{"compound": "4H-SiC", "system": "Pt_Si center, hexagonal Si site, spin moment 3 μB in charge state -1 and 2 μB in charge state -2", "method": "HSE06", "remark": "such barriers missed their lab check, and real ones can be far lower", "electron capture barrier from Marcus theory (initial charge state -1) [eV]": 0.05}
{"compound": "gas-phase dissociation GeH2Et⁺ → GeH2 + C2H5⁺", "method": "ωB97M-V//ωB97X-D3(BJ)", "remark": "not checked against measurements", "dissociation energy D_0 [eV]": 2.80}
{"compound": "a-InGaZnO4 at a low density of 5.24 g/cm³", "system": "O atom (bonded to 1 Ga and 3 Zn; 3.22 Å from the defect) at an O vacancy holding one H (charge -1; as H on metal; the missing O was bonded to 1 Ga and 2 Zn; nearest metals Zn at 1.3 Å, Zn at 1.6 Å, Ga at 1.7 Å, In at 3.1 Å and Zn at 3.5 Å)", "method": "r²SCAN", "remark": "such values missed their lab check; a learned potential made the glass; metals trap two of the electrons, and in HSE06 such forms are almost never as stable as charge +1; the sign means little, as η is near 1", "¹⁷O C_Q [MHz]": -1.92, "electric field gradient asymmetry parameter": 0.91}
{"compound": "the gas-phase ion-pair formation e⁻ + SnH2Ph → SnH2⁺ (as loosely held pieces) + Ph⁻ + e⁻", "method": "PBE0-D3(BJ)//ωB97X-D3(BJ)", "remark": "not checked against measurements", "thermodynamic energy threshold E_thr at 0 K [eV]": 9.01}
{"compound": "the first transition state in the aqueous cleavage of the Si-N bond of SiH2(NH2)-NHSiH3 (a cluster model of hydrogen-rich nitride or polysilazane) by HF", "system": "3 further explicit waters, etchant at 1 mol/L, associative path; at this point: Si-F forms", "method": "B3LYP-D4/C-PCM", "internuclear distance of the scissile Si–N bond to the leaving group [Å]": 1.699, "absolute value of the imaginary frequency [1/cm]": 85, "forming Si–F bond distance [Å]": 2.728, "entering group–reaction centre–leaving group angle [degrees]": 76}
{"compound": "asymmetric 53° grain boundary (12 -10 -2 3)/(-4 -6 10 13) in hcp Ru with interstitial O", "system": "MLIP stability rank 1/161 (rank 1 most stable), solute coverage 0.77 atoms/nm²", "method": "r²SCAN", "nearest-neighbour O–Ru spacing (minimum) [Å]": 1.99, "Bader charge of the O solute [e]": -0.97, "Voronoi cell volume of the O solute [Å3]": 11.4}
{"compound": "isolated system of one neutral selenium atom and one neutral tantalum atom", "system": "lowest-energy spin-unrestricted solution found", "method": "scalar-relativistic ωB97M-V", "remark": "unlike r2SCAN's", "net number of unpaired electrons at 1.4 Å": 1}
{"compound": "surface reaction IrF6* + AlH3* ⟶ IrF5* + AlH3F* on the Al/Ir-terminated IrAl(110) slab", "method": "optB88-vdW//rev-vdW-DF2", "remark": "this method puts whole depositions too far uphill; the surface itself rearranges; a bond is so stretched that an adsorbate may be little more than its pieces", "reaction energy with each species adsorbed separately [eV]": -3.23}
{"compound": "bare Si(100) p(2×2) surface with tilted dimers", "system": "Xe atom (no bond to the surface) of reacted XeF2 (split into Xe (with no bond to the surface) and 2 × F (on Si)), coverage 0.85 × 10¹⁴ cm⁻²", "method": "r2SCAN ΔSCF on r2SCAN+rVV10 geometries", "remark": "not checked against measurements; other products may be lower", "Xe 3d5/2 CLS relative to Xe coordinated to 2 F in an isolated XeF2 molecule [eV]": -4.25, "initial-state component of the Xe 3d5/2 binding energy shift with respect to Xe coordinated by 2 F atoms in gaseous XeF2 [eV]": -2.47, "Xe 3d5/2 core-level shift minus its initial-state part, relative to Xe bonded to 2 F in gas-phase XeF2 [eV]": -1.78}
{"compound": "wz-AlN", "system": "(0001)-oriented film, +1% biaxial strain", "method": "r2SCAN+rVV10", "(Z*11 + Z*22)/2 of Al, mean, with axis 3 along c [e]": 2.53, "mean Z*33 of Al (3 ∥ c) [e]": 2.70, "(Z*11 + Z*22)/2 of N, mean, with axis 3 along c [e]": -2.53, "mean Z*33 of N (3 ∥ c) [e]": -2.70}
{"compound": "isolated system of one neutral indium atom and one neutral antimony atom", "system": "lowest electronic state found, classical scattering, repulsive part of the potential, vs. center-of-mass energy", "method": "scalar-relativistic CCSD(T)", "remark": "not checked against measurements", "MTCS at 100 eV [Å²]": 5.44}
{"compound": "ZnO (space group P63mc) doped with 1.2×10²¹ cm⁻³ Ta (2.78% of the Zn sublattice)", "system": "neutral dopant in a 3m configuration, repeated periodically, cell clamped at the dopant-free r2SCAN lattice, SO coupling ignored", "method": "HSE06 on r2SCAN geometries", "remark": "not checked against measurements; its carriers are neither clearly free nor bound; the conduction band edge is ill-defined", "change in energy on doping of the lowest level arising from the conduction band edge splitting [eV]": -1.050, "spectral weight of the lowest sublevel of the split CBM [%]": 43, "dopant-induced shift of the second-lowest CBM sublevel [eV]": 0.670, "spectral weight of the second-lowest level of the split conduction band edge [%]": 50}
{"compound": "Si28B6P4O75 model of BPSG with three B and two P for every 14 Si", "system": "one H2O molecule, at the bottleneck of one simulation cell, in a ring of 7 Si, 1 B, 3 P and 11 O atoms, centered 2.12 Å from the nearest atom of the unperturbed glass, shortest contact H–O 1.80 Å", "method": "r2SCAN+rVV10", "remark": "not checked against measurements; the glass is a bond-switching model", "Ea for permeation (highest transition state on the easiest route through the glass vs. the free gas) [eV]": -0.14, "percolation barrier for diffusion through the glass, measured from the deepest site [eV]": 0.90, "zero-point contribution to the permeation barrier [eV]": 0.11}
{"compound": "antipolar orthorhombic (Pbca) ZrO2 with Sr on 6.25% of the cation sites and compensating vacancies on 3.12% of the O sites, with the dopants filling adjacent cation planes in turn, normal to the polar phase's b axis", "system": "stress-free, Zr30Sr2O62 cell", "method": "r²SCAN", "remark": "not checked against measurements", "total energy relative to the ferroelectric orthorhombic phase (Pca21) [meV per formula unit]": -12.8}
{"compound": "the reaction CHCHCHCCHCHO* + O* → CHCHCHCCHCO* + OH* on Ir(111)", "method": "RPBE//rev-vdW-DF2", "remark": "not checked against measurements", "reaction energy with each species adsorbed separately [eV]": -0.19}
{"compound": "Cu", "space_group": "Fm-3m", "system": "large island, one atomic layer thick, on the (100) facet, unreconstructed, Wulff construction at 0 K using steps along [010] and [011]", "method": "RPBE on rescaled PBEsol geometries", "remark": "the same calculation in r2SCAN+rVV10 missed its lab check", "island aspect ratio (maximum width/minimum width)": 1.36, "proportion of the island's total edge length in steps running along [010] [%]": 5, "proportion of the island's total edge length in steps running along [011] [%]": 95}
{"compound": "reaction NbBr5(g) + 2 SiHCl3(g) + 9/2 H2(g) → NbSi2(s) + 5 HBr(g) + 6 HCl(g)", "method": "RPBE//rev-vdW-DF2", "remark": "this method missed its lab check, putting depositions too far uphill", "reaction energy (electronic) [eV]": 6.11, "ΔG_rxn (200 °C, each gas at 1 bar) [eV]": 3.64, "ΔG_rxn (300 °C, each gas at 1 bar) [eV]": 3.14, "ΔG_rxn (400 °C, each gas at 1 bar) [eV]": 2.66}
{"compound": "LaPd", "space_group": "Cmcm", "method": "PBEsol + Boltzmann transport", "remark": "the same calculation in r2SCAN missed its lab check", "a-axis phonon-limited resistivity at 295 K [μΩ cm]": 21.1, "ρb(295 K), phonon-limited [μΩ cm]": 26.4, "c-axis phonon-limited resistivity at 295 K [μΩ cm]": 15.8, "phonon-limited electrical resistivity at 295 K, averaged over directions [μΩ cm]": 20.2}
{"compound": "free-standing (001) slab of tetragonal (P42/nmc) HfO2 with 6 cation layers", "system": "indices referred to a 3.6 × 3.6 × 5.2 Å cell, in-plane lattice parameters optimized, as-cut areas used, clean surfaces", "method": "HSE06 on r2SCAN+rVV10 geometries", "remark": "not checked against measurements; the film left that phase as it relaxed, and what it became depends on the search", "surface excess energy per unit area relative to the parent crystal, averaged over both sides [J/m2]": 0.778, "ΔE vs. bulk monoclinic (P21/c) [meV per cation]": 360.5, "absolute value of the vacuum-level discontinuity across the film [eV]": 0.00}
{"compound": "the gas-phase dissociation AsO2I⁺ → AsOI⁺ + O", "method": "ωB97M-V//ωB97X-D3(BJ)", "remark": "not checked against measurements", "dissociation energy D_0 [eV]": 1.46}
{"compound": "bare Mo(110)", "system": "Hf atom (in C6H18HfN3; bonded to 3 N, and to 2 Mo of the surface) of the adsorbed product of the step Hf(NMe2)4 → Hf(NMe2)3* + NMe2*, coverage 0.89 per nm²", "method": "PBEsol ΔSCF on r2SCAN+rVV10 geometries", "remark": "not checked against measurements; the product may have lower forms; less sure for a transition metal in a compound", "core-level Hf 4f7/2 binding-energy shift (relative to Hf bonded to 4 N in gaseous Hf(NMe2)4, after adding the adsorbate-free surface's work function) [eV]": -0.41}
{"compound": "a shorted capacitor of wurtzite Al0.67Sc0.33N (0001) between N-ended TaN(111) electrodes", "system": "8 cation planes thick, ordered alloy with zigzag chains of the rarer cation, rock-salt TaN strained to fit the film, abrupt single-domain model", "method": "PBEsol on r2SCAN+rVV10 geometries", "remark": "the same calculation in HSE06 missed its lab check; the electrode is strained by up to 5.4%; an electrode reconstructed", "electron injection barrier at the electrode from which the polarization points away [eV]": 1.13, "Schottky barrier for electrons ΦBn (P toward the contact) [eV]": 1.07, "hole barrier Φh at the interface with negative bound polarization charge [eV]": 1.72, "p-type Schottky barrier with polarisation pointing towards the interface [eV]": 1.78}
{"compound": "gaseous MoO2Cl(OiPr)", "system": "name: chloro(isopropoxo)dioxomolybdenum", "method": "PBE0-D3(BJ)//ωB97X-D3(BJ)", "remark": "not checked against measurements", "vertical ionisation energy (VIE) [eV]": 10.80, "electron affinity (vertical) [eV]": 0.91, "EA_ad [eV]": 1.84, "vertical detachment energy of the anion [eV]": 2.56}
{"compound": "an isolated pair of neutral Sc and Lu atoms", "system": "lowest electronic state found, relative to the separate atoms", "method": "scalar-relativistic LDA", "remark": "not checked against measurements", "interatomic potential energy U(r) at r = 0.7 Å [eV]": 594.2, "interatomic potential energy U(r) at r = 0.8 Å [eV]": 349.6, "interatomic potential energy U(r) at r = 0.9 Å [eV]": 209.4, "interatomic potential energy U(r) at r = 1 Å [eV]": 128.7, "interatomic potential energy U(r) at r = 1.1 Å [eV]": 81.31, "interatomic potential energy U(r) at r = 1.2 Å [eV]": 51.63}